Compound, Symmetry, System, Method, Remark, Result
wurtzite ZnO, P63mc, "Ru on Zn's site, net spin 5 μB at charge +1 and 4 μB at charge 0", HSE06, -, (+1/0) thermodynamic transition level above the valence band edge 2.22 eV; (+1/0) thermodynamic transition level below the conduction band edge 0.33 eV
Zr_Pt defect in a free-standing 1T-PtSe₂ monolayer, -, -, rev-vdW-DF2, such values missed their lab check, (+1/0) thermodynamic transition level above the valence band edge -0.16 eV; (+1/0) thermodynamic transition level below the conduction band edge 1.46 eV; ε(+1/0) vs. vacuum -6.02 eV
FE Hf₀.₅Zr₀.₅O₂(111) (Pca2_1) between (111)-oriented iridium plates with no voltage across them, -, "6 cation planes thick, ordered alloy, fcc Ir strained to fit the film, abrupt single-domain model, polarization counted from cubic fluorite, with 1/2 F added for each outermost cation at its top interface, polarized toward the top interface", RPBE on r2SCAN+rVV10 geometries, the same calculation in HSE06 missed its lab check, conduction-band offset from the electrode Fermi level (P away from the interface) 1.97 eV; Φn (P pointing toward the interface) 2.23 eV; hole injection barrier at the electrode from which the polarization points away 2.22 eV; hole SBH at the interface on the head side of the polarization vector 1.96 eV
a-SiO₂ with 4.1 OH/nm², -, "etch step (*O)3Si(OH) + HF(g) + H2O(g) → (*O)2SiF(OH) + *OH + H2O(g) (HF breaking the Si-O back bond, with H2O as the proton's relay), starting geometry around one Si atom: Si-O bonds of 1.60, 1.63, 1.64 and 1.64 Å, in a cell of 1.45 nm²", HSE06-D3(BJ)//r2SCAN+rVV10, "r2SCAN+rVV10 missed its lab check on barriers; a better way to the gas may need less; a higher saddle may lie on the way; one patch of a glass that a learned potential made; one site of one small amorphous model; the surface is metastable, as it has a lower form", "maximum energy climb along the path through desorption, from any state to a later one 1.53 eV"
"tin-doped α-Ga₂O₃, R-3c, with Sn substituting for 1.56% of the Ga atoms (6.5×10²⁰ /cm³)", -, "neutral dopants on a regular lattice, r2SCAN cell of the dopant-free crystal, SOC off", r2SCAN, not checked against measurements, free electrons per dopant 1
Si₂N₂O, -, "N primary knock-on atom (PKA), sinoite structure, c < b < a, PKA bonded to 3 Si, 200-atom supercell, 0 K, recoil along [0.24 -0.08 -1], 35° from the direction to a bonded neighbor, impact parameter 1.0 Å with the Si atom 1.4 Å ahead, single trajectory, PKA energy 20.6 eV", r2SCAN, not checked against measurements, stored defect energy after relaxation 2.23 eV
"initially bare Nb(110), after adsorbing 26.1 O per nm²", -, 0.92 nm² cell, r2SCAN+rVV10, "a rebuilt layer, which a real surface needn't reach", "mean net atomic charge (Bader) before modification, surface Nb that gains 3 added O neighbors 0.10 e; mean net atomic charge (Bader) after modification, surface Nb with 3 added O neighbours 0.70 e; average backbond length to Nb before the modification for surface Nb bound to 3 of the added O (intact backbonds only) 2.838 angstrom; final mean length of surviving Nb–Nb back bonds at surface Nb coordinated by 3 added O 2.990 angstrom"
bare Cu(110), -, "ordered monolayer of the thiol C4H10S (R-SH → RS* + ½ H2, R = butyl), 5.58 molecules per nm², 1 per cell", r2SCAN+rVV10 on rev-vdW-DF2 geometries, this kind of calculation missed its lab check; without the metal adatoms that real thiolates bind; such changes were mostly too negative; a thicker slab binds a little more weakly, ΔΦ -0.63 eV
Mo in place of one Si atom 3.4 Å below the Si/Ti-terminated TiSi(210) surface, -, axes b < c < a, BEEF-vdW on rescaled rev-vdW-DF2 geometries, the same calculation in rev-vdW-DF2 missed its lab check on pure metals, E_f(Mo_Si) with respect to solid Mo and Si 2.76 eV; segregation energy E_seg with respect to the same type of site at a depth of 5.0 Å (negative if this site is favoured) -0.06 eV
AlN, -, "Ca_{Al}–Ca_{Al} complex, charge state 0, total spin 1, approximate point group C1", HSE06, -, total spin-up minus spin-down population of the Al atoms -0.01 electrons; total spin-up minus spin-down population of the Ca atoms 0.10 electrons; total spin-up minus spin-down population of the N atoms 1.91 electrons
reaction Ni(iPr-dad)2(g) + AlH3(N(CH3)3)(g) → NiAl(s) + 2 iPr-dad(g) + N(CH3)3(g) + 3/2 H2(g), -, "iPr-dad: 1,4-diisopropyl-1,4-diazabutadiene", rev-vdW-DF2, "this method missed its lab check, putting depositions too far uphill", ΔE_elec of reaction -0.46 eV; Gibbs free energy of reaction at 200 °C and 1 bar partial pressure of each gas -2.51 eV; Gibbs free energy of reaction at 300 °C and 1 bar partial pressure of each gas -2.90 eV; Gibbs free energy of reaction at 400 °C and 1 bar partial pressure of each gas -3.30 eV
GaN, -, "Cd_{Ga}, charge 0, spin 1/2, about Cs symmetry, nucleus: N with 3 Ga at 1.90 to 1.92 Å and 1 Cd at 2.14 Å, 3.56 Å from the atom with the most spin, mean of 2 alike", HSE06, -, smallest-magnitude principal value of the ¹⁴N hyperfine tensor -1.24 MHz; ¹⁴N A-tensor eigenvalue of intermediate magnitude -1.29 MHz; principal ¹⁴N hyperfine coupling constant of largest magnitude 7.66 MHz; core-polarization contribution to the ¹⁴N isotropic hyperfine coupling constant -2.95 MHz
an antiparallel bilayer of MgI2 in AbC AcB stacking, -, "sites lettered from the bottom, anions in capitals", r2SCAN+rVV10, not checked against measurements, VB edge position at Γ relative to E_vac on the upper side -6.710 eV; layer 1 contribution to the VBM (layers counted from the bottom) 53 %; layer 2 contribution to the VBM (layers counted from the bottom) 47 %; E_CBM at M w.r.t. the vacuum above the top surface -2.580 eV; fraction of the CBM probability density in layer 1 from the bottom 37 %; fraction of the CBM probability density in layer 2 from the bottom 63 %
cod/Ir(100), -, "1.86 nm² cell, cod: 1,5-cyclooctadiene", RPBE//rev-vdW-DF2, not checked against measurements; at best metastable in rev-vdW-DF2, mean adsorption energy per adsorbate at 2.1 per nm² (negative values mean binding) -0.34 eV
exchange reaction MoH(O)₂I(g) + SiH₄(g) → MoH₂(O)₂(g) + SiH₃I(g), -, -, transition-state theory with Eckart tunneling on r2SCAN-D4//ωB97X-D3(BJ), not checked against measurements, log10 of the bimolecular rate constant in cm³/(molecule·s) at 100 °C (high-pressure limit) -24.9; log10 of the bimolecular rate constant in cm³/(molecule·s) at 200 °C (high-pressure limit) -22.4; log10 of the bimolecular rate constant in cm³/(molecule·s) at 300 °C (high-pressure limit) -20.8; log10 of the bimolecular rate constant in cm³/(molecule·s) at 400 °C (high-pressure limit) -19.6
a-InGaZnO (In:Ga:Zn = 2:3:1), -, "Ga atom (neighbours O at 1.80, 1.87, 1.87 and 1.88 Å; nearest metal Ga at 3.15 Å; 2.41 Å from the defect) at interstitial H (charge +1; as a hydroxyl; nearest metals Zn at 2.3 Å, Zn at 2.4 Å, Ga at 2.4 Å, Ga at 2.5 Å and In at 3.0 Å)", LAK ΔSCF on r2SCAN geometries, "not checked against measurements; a learned potential made the glass; without the cell's charged background, about 0.2 eV higher per unit of positive charge", Ga 2p BE shift vs. mean Ga BE of the defect-free film 0.41 eV